DFT results

PET-OMat-S (machine-learned potential) predicts that FeNi4Pt2 in No. 12 (remark: without LO-TO splitting) has a highest zone-center phonon frequency of 259 cm⁻¹.